DFT results

Compound & System & Functional & Remark & Result \\
\hline
clean W(110) & F atom (in F5Mo; bonded to Mo, and to W of the surface; one of 4 alike) of the adsorbed product of the step MoF6 → MoF5* + F*, θ = 0.88 nm⁻² & r2SCAN ΔSCF on r2SCAN+rVV10 geometries & its lab check passed, but had no case like this; the product may have lower forms & F 1s core-level binding energy relative to EF (calibrated against one experimental peak) 684.07 eV \\
gas-phase formation of WHCl5 and SiCl(CH3)3 from WCl6 and SiH(CH3)3 via ligand exchange & - & ωB97M-V//ωB97X-D3(BJ) & - & Eckart transmission coefficient for the highest-energy transition state at 100 °C 1; Eckart transmission coefficient for the highest-energy transition state at 200 °C 1; Eckart transmission coefficient for the highest-energy transition state at 300 °C 1; Eckart transmission coefficient for the highest-energy transition state at 400 °C 1 \\